tetragonal Co-Ni-Cu compound CoNi2Cu [#123] / r²SCAN / elastic shear modulus: 83 GPa / modulus of elasticity: 219 GPa
hexagonal ordered Sc0.25Ga0.75N [#186], temperature: 300 / Boltzmann equation in r2SCAN / direction-averaged lattice contribution to the thermal conductivity at 300 K from Boltzmann transport theory at the r2SCAN level: 55.00 W/m·K / lowest directional κ_L at 300 K (r2SCAN): 51.0 W/m·K / κ_L,max/κ_L,min at 300 K (r2SCAN, BTE): 1.21 / average phonon linewidth-to-frequency ratio at 300 K from the Boltzmann transport equation with r2SCAN: 0.44 % / relative coherence contribution to the lattice thermal conductivity at 300 K (BTE, r2SCAN): 0.53 %
monoclinic Te8Se [#5], temperature: 300, bands: hse06, carriers: holes, doping: 19 / r2SCAN's bands fitted to HSE06's (with spin-orbit coupling) / input bandgap (HSE06+SOC): 0.75 eV
orthorhombic GaO(NO3) [#29], (010) surface plane / r2SCAN+rVV10 / surface energy per unit area: 0.12 J/m²
orthorhombic SrSc4O6 (strontium scandium oxide) [#63] / r2SCANh / magnetic moment: 0.00 μ_B/atom
trigonal Cu5Zn3FeS9 (copper zinc iron sulfide) [#157], (10-10) surface plane / r²SCAN / surface energy per unit area: 0.54 J/m²
rhombohedral Cs2LaS2 (cesium lanthanum sulfide) [#166], spin-orbit: if heavy / r²SCAN / phonon contribution to the resistivity at T = 300 K along the best-conducting axis: 31.76 uOhm cm / electrical resistivity anisotropy ratio (max/min): 27.87 / r2SCAN Ziman electron-phonon resistivity at 77 K, SOC-corrected where applicable: 8.45 uOhm cm / temperature coefficient of the phonon-limited resistivity at 300 K (r2SCAN, with any spin-orbit correction): 0.355 % per K / electron Drude lifetime τ_D at T = 300 K from r2SCAN, with spin–orbit correction if any: 32.9 fs / ħω_p (r2SCAN, incl. any SOC correction): 1.78 eV
trigonal Fe-Cu-Al compound FeCu3Al6 [#164] / r²SCAN / theoretical density: 4.73 g cm⁻³ / ΔE vs. competing phases: -6 meV/atom / cohesive energy: 4.04 eV/atom / density of states at the Fermi level: 0.22 per eV per atom